Simulation summary

[hybrid DFT (HSE06)] Nb₃MoRu₂ [Cmmm]: theoretical band gap = 0.00 eV
[WC] MgB2C2 [Pnnm], at 5 GPa: theoretical band gap = 1.04 eV
[hybrid DFT (HSE06)] ZrSi₂ [Cmcm], -3% isotropic strain within the (001) plane: theoretical band gap = 0.00 eV; vs experimental value: unstrained ZrSi2 (Cmcm): band gap 0 eV (metallic, no gap)
[PBE0] Al5PAs4 [I-4]: theoretical band gap = 2.79 eV
[HSE06+D3(BJ)] PdO₂ [P6₃mc], +1% isotropic strain within the (0001) plane: theoretical band gap = 2.47 eV
[DFT (r2SCAN)] InGaAl2N4 [R-3m], +2% biaxial strain in the (0001) plane, other dimensions held: theoretical band gap = 2.39 eV
[hybrid DFT (HSE06)] InLuZn [P-62m]: theoretical band gap = 0.00 eV
[hybrid DFT (HSE06)] CrB-type NiB, uniaxially strained by -3% along [010]: theoretical band gap = 0.00 eV; vs experimental value: unstrained NiB (Cmcm): band gap 0 eV (metallic, no gap)
[HSE06+D3] Ca₂AsPS₆ [R3], +0.5% isotropic strain within the (0001) plane: theoretical band gap = 3.45 eV
[hybrid DFT (HSE06)] Ti₂InC MAX phase, +3.6% isotropic strain within the (101̄0) plane: theoretical band gap = 0.00 eV; vs experimental value: unstrained Ti2InC (P63/mmc): band gap 0 eV (a metal, no gap)
[evGW@r²SCAN] ordered InP₀.₆As₀.₂Sb₀.₂ [Cm]: theoretical band gap = 0.67 eV
[DFT-PBEsol] LuTaN2O [Ima2]: theoretical band gap = 1.12 eV